Calculated properties

ferroelectric LiNbO3 (R3c), (11-20) surface, 7.8 Å film | PET-OMAD-S (machine-learned potential) | γ_surf 1.21 J m⁻²
Zr4S6TeSe, two-dimensional (2D) nanosheet | HSE06 | calculated E_g 0.93 eV